Computed values

compound  symmetry  system  lab value  theory  remark  result
β-N4Si3  -  neutral V(N) center (site 1 of 2), 28-atom cell  -  DFT-PBE  doubtful  net spin moment of the cell 0.486 μB; largest spin moment on one atom 0.172 μB
AlN  No. 216  -  band gap = 5.34 eV (zinc blende, indirect)  DFT-PBE  -  calculated band gap 3.30 eV